Compound, Space group, System, Method, Remark, Result
the intermediate in the aqueous oxidation of the Si-Si bond of SiH2-SiH2 in the ring SiH2(SiH2)4 (a cluster model of amorphous silicon) by HO2⁻, -, "3 further explicit waters, etchant at 1 mol/L, multistep oxidation; at this point: adduct", ωB97M-V/SMD//B3LYP-D4, -, Si-Si Wiberg bond order (bond to the leaving group) 0.96; intrinsic atomic orbital charge on the central Si 0.39 e; intrinsic atomic orbital charge on the leaving Si 0.19 e; Si-O Wiberg bond order (new bond) 0.32
"single Ti adatom on hydroxylated α-Al2O3(0001), with 15.3 bridging OH per nm²", -, allowing chemical reaction with the surface, rev-vdW-DF2, "the same calculation in r2SCAN+rVV10 missed its lab check; it reacts with the surface, and a lower structure may well be missing", binding energy against the free atom (positive if bound) 1.46 eV
elementary step BBB* → B2* + B* at the Ni/Si-terminated (111) surface of NiSi, -, -, harmonic transition-state theory on r2SCAN+rVV10//rev-vdW-DF2, "the same calculation in rev-vdW-DF2 missed its lab check on barriers; the surface itself rearranges; the saddle has no imaginary mode on a rigid slab; the barrier may be too low, as DFT didn't follow the whole path", log10 of the forward rate constant in s⁻¹ (200 °C) 4.9; log10 of the forward rate constant in s⁻¹ (300 °C) 6.3; log10 of the forward rate constant in s⁻¹ (400 °C) 7.3
iPr-amd* + H2O2* → HiPr-amd* + OOH* on the Cu(111) surface, -, "HiPr-amd: N,N'-diisopropylacetamidine, iPr-amd: N,N'-diisopropylacetamidinate", optB88-vdW//rev-vdW-DF2, the same calculation in rev-vdW-DF2 missed its lab check, activation barrier from the separately adsorbed reactants 0.08 eV
tantalum(IV) carbide, "Fm-3m, #225", "vacancy-assisted ruthenium migration, substitutional on the Ta site, paired with V_Ta", optB86b-vdW on r2SCAN geometries, not checked against measurements; activation energies built on it missed their lab check, migration barrier (in all three dimensions) 4.81 eV; top of the highest hop in which the guest moves (above the lowest guest-vacancy pair) 3.20 eV
clean Si(111)-2×2 with adatoms, -, "band of the Si-H stretch of SiH bonded to four Si (one mode per cell) at the reacting site after the step Si2H6(g) → Si2H5* + H* (at an adatom and the nearest rest atom (bare Si and bare Si)), cell area 1.5 nm²", r2SCAN+rVV10, the product may have lower forms, harmonic wavenumber 2119 cm-1; anharmonic wavenumber (Morse estimate) 2035 cm-1; harmonic wavenumber with D in place of H 1526 cm-1
amorphous Ga-Zn oxide (Ga:Zn = 5:1), -, "O atom (bonded to 2 Ga and 1 Zn; 2.75 Å from the defect) at an O vacancy holding two H (charge 0; as two H on metals; the missing O was bonded to 2 Ga and 2 Zn; nearest metals Zn at 1.8 Å, Ga at 2.0 Å, Ga at 2.1 Å, Zn at 2.3 Å and Ga at 3.3 Å)", LAK on r2SCAN geometries, such values missed their lab check; a learned potential made the glass, quadrupole coupling C_Q of ¹⁷O 5.67 MHz
intermetallic Ca5Pd2, "C2/c, #15", r2SCAN-optimized geometry with lattice parameters b < c < a, r2SCAN + spin-orbit coupling + Boltzmann transport with a constant relaxation time, the same calculation in r2SCAN missed its lab check on Hall coefficients for a constant mean free path, ordinary weak-field Hall coefficient at 295 K (negative if electron-like) (averaged over directions) -3.81 ×10⁻¹⁰ m³/C
"MoO2Cl2 on NH-terminated TiN(111), with 1 ML NH in the next-layer N sites", -, "non-dissociative adsorption, θ = 1.08 nm⁻²", vdW-DF2, not checked against measurements; an idealized termination, adsorption energy (negative if bound) -1.05 eV
"atomic H adsorbed on hydroxylated anatase TiO2(001), with 4.7 terminal OH per nm²", -, areal density of adsorbates: 0.78 nm⁻², r2SCAN+rVV10, "a self-trapped state could be lower; the gap nearly closes, so it's sensitive to the cell and method; the real surface's reconstruction is left out", deformation energy of the surface 1.53 eV; interaction energy of the deformed adsorbate and surface -3.97 eV; nonlocal dispersion term of the adsorption energy -0.04 eV; zero-point energy change on adsorption 0.32 eV; highest harmonic wavenumber of the adsorbate 3286 cm-1
"lanthanum-doped HfO2 in the polar Pca2_1 phase, La on 6.25% of cation sites with compensating V_O on 1.56% of O sites", -, "film orientation (001), biaxial strain +2%, alloy model: one Hf30La2O63 SQS, domain state: single, tensor axes: 1 = long axis, 3 = P direction from the fluorite reference", r2SCAN+rVV10, -, clamped-ion piezoelectric constant e33 0.54 C/m²; internal-strain part of the piezoelectric constant e33 -2.65 C/m²; clamped-ion elastic constant C33 417 GPa
perovskite SrTiO3 with 1 Ga for Ti and 1 Nb for Ti in 4 formula units, -, "lowest arrangement found, stress-free, space group P4", r2SCAN+rVV10, not checked against measurements, share of O in the valence band edge 0.97; share of Ti in the conduction band edge 0.57; share of Nb in the conduction band edge 0.39
"MeSH adsorbed on hydroxylated monoclinic HfO2(-111), with 2.3 terminal OH and 2.3 bridging OH per nm²", -, "non-dissociative adsorption, θ = 0.76 nm⁻²", r2SCAN+rVV10, -, "shortest bond from adsorbate S to surface Hf 2.80 Å; shortest hydrogen bond (S-H···O, from the adsorbate's H to the acceptor) 1.84 Å; largest change in S-H bond length on adsorption 0.031 Å; largest change in C-H bond length on adsorption -0.002 Å; largest change in S-C bond length on adsorption 0.000 Å"
gaseous IrFCl3⁺, -, "singlet, cation of: trichlorofluoroiridium", ωB97X-D3(BJ), -, Ir-F distance 1.804 Å; Ir-Cl distance (center to ligand) 2.144 Å; Cl-Ir-Cl angle 102 degrees; Cl-Ir-F angle 116 degrees
"SiOCH, modeled as methylated amorphous SiO2 with 2.8 Si-CH3 and 1.4 OH per nm²", -, "bis(ethylcyclopentadienyl)ruthenium adsorbed on a full inhibitor layer of (tert-butyl)(dimethylamino)dimethylsilane (bound by SiMe2(tBu)(NMe2) + H* → SiC6H15* + C2H7N; 0.7 per nm²), 1.45 nm² supercell", transition-state theory on rev-vdW-DF2//r2SCAN+rVV10, not checked against measurements; one patch of a glass that a learned potential made; the slab may have a lower form; with estimated vibrations, Arrhenius activation energy of molecular desorption (250 °C) 0.64 eV; log10 of the rate constant of molecular desorption in s⁻¹ (150 °C) 10.6; log10 of the rate constant of molecular desorption in s⁻¹ (250 °C) 12.1; log10 of the rate constant of molecular desorption in s⁻¹ (350 °C) 13.1
amorphous In-Ga-Zn-O (In:Ga:Zn = 1:2:1), -, "O atom (bonded to 1 In and 3 Ga; 2.83 Å from the defect) at an O vacancy holding one H (charge +1; as H on metal; the missing O was bonded to 1 In and 2 Ga; nearest metals Ga at 1.8 Å, In at 1.9 Å, Ga at 2.2 Å, Ga at 3.6 Å and Ga at 3.7 Å)", DFT-r2SCAN, "such values missed their lab check; a learned potential made the glass; includes a lasting rearrangement of the glass; the sign means little, as η is near 1", quadrupole coupling C_Q of ¹⁷O 4.21 MHz; field-gradient asymmetry η 0.96